| formula | system | method | remark | quadrupole coupling C_Q of ¹⁷O [MHz] |
|---|---|---|---|---|
| InGaZnO$_4$ in the amorphous phase | O atom (bonded to 3 In; 2.75 Å from the defect) at an O vacancy holding one H (charge +1; as H on metal; the missing O was bonded to 1 In and 3 Ga; nearest metals Ga at 2.0 Å, Ga at 2.3 Å, Ga at 2.4 Å, In at 2.5 Å and Ga at 3.7 Å) | LAK on r2SCAN geometries | such values missed their lab check; a learned potential made the glass | 4.02 |
| amorphous 2:1:2 indium-gallium-zinc oxide | O atom (bonded to 1 In and 3 Zn at 1.96 to 2.13 Å), quenched structure 2, no defects | r2SCAN with semicore states | such values missed their lab check; a learned potential made the glass | 1.48 |
| amorphous 2:1:3 indium-gallium-zinc oxide | O atom (bonded to 2 In and 2 Zn; to 1 In and 3 Zn without the defect; 2.83 Å from the defect) at interstitial H (charge -1; as a hydroxyl; nearest metals Zn at 2.3 Å, Zn at 2.4 Å, Zn at 2.5 Å, In at 2.5 Å and Zn at 2.7 Å) | HSE06 on r2SCAN geometries | such values missed their lab check; a learned potential made the glass; it may ionize in a larger cell; metals trap two of the electrons, and in HSE06 such forms are almost never as stable as charge +1; includes a lasting rearrangement of the glass | -2.75 |
| amorphous 5:1:6 indium-gallium-zinc oxide | O atom (bonded to 2 In and 1 Ga; 3.86 Å from the defect) at an O vacancy holding one H (charge -1; as H on metal; the missing O was bonded to 1 In, 1 Ga and 1 Zn; nearest metals Ga at 1.8 Å, Zn at 2.1 Å, In at 2.7 Å, In at 3.0 Å and Zn at 3.0 Å) | HSE06 on r2SCAN geometries | such values missed their lab check; a learned potential made the glass; it may ionize in a larger cell; metals trap two of the electrons, and in HSE06 such forms are almost never as stable as charge +1; includes a lasting rearrangement of the glass | 4.99 |
| amorphous indium zinc oxide with an atomic In:Zn ratio of 1:1 | O atom (bonded to 3 In and 1 Zn; 3.67 Å from the defect) at interstitial H (charge +1; as a hydroxyl; nearest metals Zn at 2.5 Å, Zn at 2.6 Å, Zn at 2.6 Å, Zn at 2.7 Å and Zn at 2.7 Å) | HSE06 on r2SCAN geometries | such values missed their lab check; a learned potential made the glass; the structure isn't a minimum in HSE06; includes a lasting rearrangement of the glass | 3.46 |
| amorphous 4:2:3 indium-gallium-zinc oxide | O atom (bonded to 2 In and 1 Ga at 1.91 to 2.16 Å), quenched structure 4, no defects | HSE06 on r2SCAN geometries | such values missed their lab check; a learned potential made the glass | 4.05 |
| amorphous 1:1:2 indium-gallium-zinc oxide | O atom (bonded to 2 Ga and 1 Zn; 3.50 Å from the defect) at an O vacancy holding two H (charge +2; as one H on metal and a hydroxyl; the missing O was bonded to 1 In and 3 Zn; nearest metals Zn at 2.0 Å, Zn at 2.0 Å, In at 2.1 Å, Zn at 2.4 Å and Zn at 3.6 Å) | HSE06 on r2SCAN geometries | such values missed their lab check; a learned potential made the glass | -4.06 |
| amorphous 1:1:4 indium-gallium-zinc oxide | O atom (bonded to 4 Zn at 1.93 to 2.25 Å), quenched structure 1, no defects | r2SCAN with semicore states | such values missed their lab check; a learned potential made the glass | 2.04 |
| amorphous 10:1:1 indium-gallium-zinc oxide | O atom (bonded to 3 In and 1 Zn; 2.44 Å from the defect) at interstitial H (charge +1; as a hydroxyl; nearest metals Zn at 2.2 Å, In at 2.5 Å, In at 2.6 Å, In at 2.7 Å and In at 2.9 Å) | LAK on r2SCAN geometries | such values missed their lab check; a learned potential made the glass | 2.80 |
| amorphous In-Ga oxide (In:Ga = 1:1) | O atom (bonded to 1 In and 2 Ga; 3.01 Å from the defect) at an O vacancy holding one H (charge +1; as H on metal; the missing O was bonded to 3 In and 1 Ga; nearest metals Ga at 1.9 Å, In at 2.2 Å, In at 2.5 Å, In at 2.8 Å and In at 3.2 Å) | LAK on r2SCAN geometries | such values missed their lab check; a learned potential made the glass | 4.87 |
| amorphous In-Ga oxide (In:Ga = 2:1) | O atom (bonded to 3 In at 2.08 to 2.10 Å), defect-free, quenched sample 1 | r2SCAN with semicore states | such values missed their lab check; a learned potential made the glass | 5.03 |
| amorphous 3:1:2 indium-gallium-zinc oxide | O atom (bonded to 1 Ga and 2 Zn at 1.80 to 1.89 Å), quenched structure 6, no defects | LAK on r2SCAN geometries | such values missed their lab check; a learned potential made the glass | 4.38 |